compound & space group & case & theory & surface energy γ [J/m²] \\
\hline
SrW2O6 & #12 & (010)-oriented surface, 4.4 Å film & PET-MAD-S 1.6 (machine-learned potential) & 1.08 \\